Calculated properties

crystal; space group; case; theory; remark; ΔE_sub [eV]
Chevrel-phase Mo3S4; -; Br incorporated on the S sublattice (Br_S) (3-fold site), 1 out of 16; r²SCAN+D3(BJ); -; -0.24
L12-ordered CrPt3; -; Hf incorporated on the Cr sublattice (Hf_Cr), 1 out of 8; PET-OMat-S (machine-learned potential); -; -3.11
15R-zinc sulfide; #160; As incorporated on the S sublattice (As_S) (site 1 of 5), 1 out of 15; rev-vdW-DF2; doubtful: it includes the strain energy of another functional's geometry; 2.68
Li2Ba2ZrS5; C2/m; Ni substituting for Li, 1 in 6; r2SCAN; -; 2.13
tetragonal TaPt9Cu2; #123; Nb incorporated on the Ta sublattice (Nb_Ta), 1 out of 4; rev-vdW-DF2; doubtful: it includes the strain energy of another functional's geometry; 0.37
tetragonal ordered Ga0.75Al0.25Sb; #115; Cd incorporated on the Ga sublattice (Cd_Ga) (site 1 of 2), 1 out of 12; HSE06; -; 0.92
orthorhombic In6P5As; #25; Al incorporated on the In sublattice (Al_In) (site 4 of 4), 1 out of 12; r2SCAN; -; -0.61
cubic Co2FeAl; #225; Pt incorporated on the Co sublattice (Pt_Co), 1 out of 16; HSE06; doubtful: it includes the strain energy of another functional's geometry; -1.93
orthorhombic MgZn2O3; #38; Cu incorporated on the Zn sublattice (Cu_Zn) (site 3 of 4), 1 out of 8; r²SCAN+rVV10; -; 2.05
Ba2CaReO6; Fm-3m; Rb substituting for Ba, 1 in 8; vdW-DF-cx; doubtful: it includes the strain energy of another functional's geometry; 2.13
FeIr3; Pm-3m; Sn substituting for Ir, 1 in 24; r²SCAN+rVV10; doubtful: it includes the strain energy of another functional's geometry; 0.27
monoclinic Ti2NbMo3; #5; Fe incorporated on the Mo sublattice (Fe_Mo) (next to 6 Mo, 4 Nb and 4 Ti), 1 out of 12; r2SCAN; -; 0.80
hexagonal SrAuP; #194; Pb incorporated on the Au sublattice (Pb_Au), 1 out of 8; PET-OMat-S (machine-learned potential); -; 1.89
orthorhombic CuMnRhSe4; #74; Sb incorporated on the Se sublattice (Sb_Se) (next to 1 Cu, 2 Mn and 1 Rh), 1 out of 16; PBEsol; not the ground state; 0.86
cubic BaCuAs; #198; Ca incorporated on the Ba sublattice (Ca_Ba), 1 out of 16; LDA; doubtful: it includes the strain energy of another functional's geometry; 0.28
FeNi5; Amm2; Au substituting for Fe, 1 in 6; r²SCAN+rVV10; -; 1.16